Calculated properties

At the PET-MAD-S 1.6 (machine-learned potential) level, a F substitutional on N (F_N) (next to 6 W) in W2TaN3 (space group P-6m2, No. 187) (1 out of 12) shows a substitution energy E_sub of 0.82 eV.
According to r2SCAN+rVV10, ordered GaAs0.5Sb0.5 (space group P3m1, No. 156) (remark: doubtful: it includes the strain energy of another functional's geometry) has a heat of formation of -0.26 eV/atom.